Calculations on a complex of the copper interstitial and an indium-for-hafnium substitution (Cu$_{i}$–In$_{Hf}$) in m-HfO$_2$ (charge -1, spin 1/2, about C1 symmetry, nucleus: In with 7 O at 2.16 to 2.34 Å and 1 Cu at 2.58 Å, part of the defect, 2.58 Å from the atom with the most spin) with PBEsol on HSE06 geometries (remark: this charge is never the stable one; the isotropic part lacks core polarization) yield a ¹¹⁵In isotropic hyperfine constant of 74.3 MHz and a ¹¹⁵In dipolar hyperfine coupling T (A∥ = A$_{iso}$ + 2T) of -0.44 MHz. With r2SCAN molecular dynamics, we obtain for one impact of a neutral 25 eV Ar atom on (101) α-cristobalite SiO$_2$ with an OCH$_3$ density of 4.9 nm⁻² (incident along the normal, on a line that passes 2.00 Å from H 1.9 Å above the top and 1.51 Å from H 0.6 Å above the top, slab at 0 K, at the moment of the greatest force on the projectile) (remark: one trajectory, not a mean) a F$_{net}$ on the projectile of 14.1 eV/Å, an instantaneous distance of the projectile from the nearest silicon atom of 1.94 angstrom and a depth of the impinging particle referenced to the topmost atom of the host (positive downwards) of 4.70 angstrom.